Computed values

Crystal; Symmetry; System; Functional; Remark; Result; experiment
GaIn2N3; I4/mmm; -; PBEsol0; -; calculated smallest direct gap 2.671 eV; -
CoFeMn2; Pmm2; uniaxial strain ε = +2% along [001]; PBEsol; doubtful; calculated band gap 0.00 eV; -
β-carborundum; -; ε = +2.4% along [001], all other strain components zero; PBEsol; -; calculated band gap 1.13 eV; unstrained SiC (3C, F-43m): band gap = 2.2 eV (298 K)
tungsten silicide; Fm-3m; -; PET-OMat-S (machine-learned potential); -; energy relative to the P6422 structure 787.9 meV/atom; -